First-principles data

Task: estimate the r²SCAN+rVV10 result for Pb2HgO2IBr (Cm).
Answer: density of states effective mass for electrons 0.79 m0, effective DOS Nc (T = 300 K) 1.8e+19 cm⁻³, gap to the next-higher conduction band 1.02 eV, effective hole mass 1.2 m0, valence-band density-of-states effective mass 1.6 m0 and effective density of states in the valence band at room temperature 5.1e+19 cm⁻³

Task: estimate the r²SCAN+rVV10 result for Cd3(C4O4)2(OH)2 (C2/m).
Answer: H–O nearest-neighbor distance 0.97 Å, C–O nearest-neighbor distance 1.24 Å and Cd–O nearest-neighbor distance 2.19 Å

Task: estimate the r²SCAN+rVV10 result for NaH₂SeI (Pmma).
Answer: mh* (∥ c) 0.61 m0, hole effective mass along b 1.6 m0 and hole effective mass along a 2.9 m0

Task: estimate the r2SCAN result for YCuSi (I4₁md).
Answer: Vzz at the Si nucleus 1.02 ×10²¹ V/m² and silicon electric field gradient (EFG) asymmetry parameter 0.94

Task: estimate the r2SCAN result for InGaSn (Fmmm).
Answer: nearest-neighbour Ga–Ga distance 2.74 Å, In–Ga nearest-neighbor distance 3.02 Å and nearest-neighbour Sn–Sn distance 3.13 Å

Q: What does r2SCAN give for HfNiRhGa (F-43m)?
A: The unscreened Drude ħω_p is 2.50 eV, the lowest principal unscreened plasma frequency is 2.35 eV, the energy of the lowest-lying plasmon is 14.81 eV, the solar absorptivity of the opaque material is 49 %, the daylight transmittance of a 10 nm film is 35 % and the mean ε2 over 800–2500 nm (interband only, no Drude term) is 37.

Q: What does r2SCAN give for Ta₂Nb₂Ru (I4/mmm)?
A: The Ta 5d electron count per atom (filled states) is 3.8, the barycentre of the filled part of the Ta 5d band referenced to the Fermi energy is -2.50 eV, the Nb 4d electron count per atom (filled states) is 4.3, the barycentre of the filled part of the Nb 4d band referenced to the Fermi energy is -1.87 eV, the Ru 4d electron count per atom (filled states) is 7.3 and the barycentre of the filled part of the Ru 4d band referenced to the Fermi energy is -3.19 eV.

Task: estimate the r2SCAN result for CaNiAsN (P4/nmm).
Answer: size of the Ni NMR quadrupolar coupling CQ 8.74 MHz, highest Ni NQR frequency 4.37 MHz, Vzz at the As nucleus 2.60 ×10²¹ V/m², arsenic electric field gradient (EFG) asymmetry parameter 0.00, size of the As NMR quadrupolar coupling CQ 19.5 MHz and highest As NQR frequency 9.76 MHz